First-principles data

With SevenNet-0 (machine-learned potential), we obtain for Hf2Nb2CrN5 (R3m) (-4.5% biaxial strain in the (0001) plane) an energy relative to the unstrained cell of 33.05 meV/atom and a mean in-plane stress, positive in tension of -10.74 GPa. With DFT-PBEsol, we obtain for Ta2Nb4AsP5 (Imm2) (+1% [001] uniaxial strain) an energy relative to the unstrained cell of 0.903 meV/atom and a uniaxial stress, positive in tension of 1.944 GPa. Calculations on In5GaN6 (P3m1) (+3% biaxial strain in the (0001) plane, other dimensions held) with GFN1-xTB (tight binding) yield an energy relative to the unstrained cell of 15.40 meV/atom and a mean in-plane stress, positive in tension of 4.658 GPa. Calculations on SnGe7Si2 (R3m) (under biaxial strain of +1.5% in the (0001) plane) with DFT-PBE yield an energy relative to the unstrained cell of 4.292 meV/atom and a mean in-plane stress, positive in tension of 2.000 GPa. With DFT-PBE, we obtain for B3 BeSe (sheared by +1.5% between the [110] and [001] axes) an energy relative to the unstrained cell of 0.802 meV/atom and a shear stress of 0.997 GPa. With MACE-MPA-0 (machine-learned potential), we obtain for V2TaNbO8 (C2/m) (+1.5% [100] uniaxial strain) an energy relative to the unstrained cell of 0.940 meV/atom and a uniaxial stress, positive in tension of 1.762 GPa. With PET-OMat-S (machine-learned potential), we obtain for Ru3SiGe4 (P3m1) (under biaxial strain of -0.75% in the (0001) plane) an energy relative to the unstrained cell of 0.879 meV/atom and a mean in-plane stress, positive in tension of -1.055 GPa. Calculations on SnPb3Se4 (Cmmm) (under biaxial strain of -1.5% in the (001) plane) with DFT-PBE yield an energy relative to the unstrained cell of 3.817 meV/atom and a mean in-plane stress, positive in tension of -1.383 GPa. With MACE-MPA-0 (machine-learned potential), we obtain for MnB2 (P6/mmm) (sheared by +2.25% between the [11-20] and [0001] axes) (remark: not the ground state) an energy relative to the unstrained cell of 2.168 meV/atom and a shear stress of 4.313 GPa. With PET-OMat-S (machine-learned potential), we obtain for Sr2HfTiO6 (Pmm2) (under biaxial strain of -1.5% in the (100) plane) an energy relative to the unstrained cell of 5.760 meV/atom and a mean in-plane stress, positive in tension of -4.827 GPa. With PET-MAD-S 1.6 (machine-learned potential), we obtain for HfNbSi2C4 (P3m1) (+0.75% [0001] uniaxial strain) an energy relative to the unstrained cell of 0.443 meV/atom and a uniaxial stress, positive in tension of 1.562 GPa. Calculations on a 2D sheet of WMoS4 (strained -1.5% along both in-plane axes) with GFN1-xTB (tight binding) yield an energy relative to the unstrained cell of 5.332 meV/atom and a mean in-plane stress, positive in tension of -1.949 N/m. Calculations on R8 Si (R-3) (under biaxial strain of +2% in the (0001) plane) with DFT (LDA) yield an energy relative to the unstrained cell of 8.863 meV/atom and a mean in-plane stress, positive in tension of 3.945 GPa. Calculations on W4Se5Te3 (Cm) (sheared by +3.6% between the [100] and [010] axes) with PBE+D3(BJ) yield an energy relative to the unstrained cell of 2.381 meV/atom and a shear stress of 0.958 GPa. Calculations on SnPbSi2Ge4 (I-4) (under biaxial strain of +1% in the (001) plane) with DFT (r2SCAN) yield an energy relative to the unstrained cell of 1.718 meV/atom and a mean in-plane stress, positive in tension of 1.171 GPa. Calculations on ScInN2 (P4/mmm) (+1% uniaxial strain along [110]) with DFT (r2SCAN) yield an energy relative to the unstrained cell of 0.878 meV/atom and a uniaxial stress, positive in tension of 2.511 GPa. With PET-MAD-S 1.6 (machine-learned potential), we obtain for a 2D sheet of WSeTe (εxx = +1%, other strain components zero, x ∥ shortest lattice vector) an energy relative to the unstrained cell of 0.805 meV/atom and a uniaxial stress, positive in tension of 0.753 N/m. Calculations on Co4GeSi3 (R3) (-3.6% biaxial strain in the (10-10) plane) with DFT-PBEsol yield an energy relative to the unstrained cell of 40.70 meV/atom and a mean in-plane stress, positive in tension of -17.00 GPa. Calculations on RuGe (Pm-3m) (-1.2% [001] uniaxial strain) with DFT-PBE yield an energy relative to the unstrained cell of 2.131 meV/atom and a uniaxial stress, positive in tension of -3.999 GPa. With DFT-PBE, we obtain for Re2MoO9 (P4/mmm) (+2.4% biaxial strain in the (001) plane) (remark: doubtful) an energy relative to the unstrained cell of 27.95 meV/atom. Calculations on Ba2TiSnO6 (Pmm2) ((100)-plane biaxial strain: +2.4%, cell clamped out of plane) with rigid-ion Morse (force field) (remark: doubtful) yield an energy relative to the unstrained cell of 16.14 meV/atom and a mean in-plane stress, positive in tension of 7.498 GPa. Calculations on Mg2ZnO3 (C2/m) (-3% biaxial strain in the (001) plane, other dimensions held) with SevenNet-0 (machine-learned potential) yield an energy relative to the unstrained cell of 21.35 meV/atom and a mean in-plane stress, positive in tension of -12.66 GPa. With PET-OMAD-S (machine-learned potential), we obtain for LiScAs2O7 (C2) (-2.4% [100] uniaxial strain) an energy relative to the unstrained cell of 2.153 meV/atom and a uniaxial stress, positive in tension of -2.254 GPa. Calculations on monoclinic BaBiO3 (C2/m) (under biaxial strain of +1.2% in the (010) plane) with DFT (r2SCAN) yield an energy relative to the unstrained cell of 2.953 meV/atom and a mean in-plane stress, positive in tension of 2.553 GPa. With PBE+D3(BJ), we obtain for CdMgZn2Te4 (Pmm2) (+1.5% [010] uniaxial strain) an energy relative to the unstrained cell of 1.011 meV/atom and a uniaxial stress, positive in tension of 0.641 GPa. With PET-OMat-S (machine-learned potential), we obtain for wurtz-stannite MgCu2SiSe4 (under uniaxial strain of -4.5% in the [100] direction, other dimensions fixed) an energy relative to the unstrained cell of 13.85 meV/atom and a uniaxial stress, positive in tension of -4.476 GPa. With SevenNet-l3i5 (machine-learned potential), we obtain for Ti4CoAl7 (Imm2) (under biaxial strain of -1.5% in the (001) plane) an energy relative to the unstrained cell of 2.701 meV/atom and a mean in-plane stress, positive in tension of -1.942 GPa. Calculations on Na3VO4 (I-42m) (+2.4% biaxial strain in the (001) plane) with SevenNet-l3i5 (machine-learned potential) yield an energy relative to the unstrained cell of 2.331 meV/atom and a mean in-plane stress, positive in tension of 0.958 GPa. With DFT (LDA), we obtain for Mo4SeTe7 (P3m1) ((0001)-plane biaxial strain: +1.5%, cell clamped out of plane) an energy relative to the unstrained cell of 5.996 meV/atom and a mean in-plane stress, positive in tension of 2.578 GPa. With PET-OMat-S (machine-learned potential), we obtain for Mn3CuAu2Sn2 (Amm2) (-1% [100] uniaxial strain) an energy relative to the unstrained cell of 0.480 meV/atom and a uniaxial stress, positive in tension of -0.899 GPa. With SevenNet-0 (machine-learned potential), we obtain for TaNbCo6 (P4/mmm) (under biaxial strain of +2.4% in the (100) plane) an energy relative to the unstrained cell of 6.951 meV/atom and a mean in-plane stress, positive in tension of 3.576 GPa. With PBE+D3, we obtain for Cs2SnBrI5 (I4mm) (under biaxial strain of +2.4% in the (001) plane) an energy relative to the unstrained cell of 2.690 meV/atom and a mean in-plane stress, positive in tension of 0.368 GPa.